DFT results

at 1064 nm, r2SCAN carried to HSE06's gap by Miller's rule run on HfO2 (space group No. 29) finished: largest d for like polarisations at 1064 nm = 5.30 pm/V, powder's d at 1064 nm = 2.95 pm/V, phase-matched d²/n³ at 1064 nm = 0.54 pm²/V²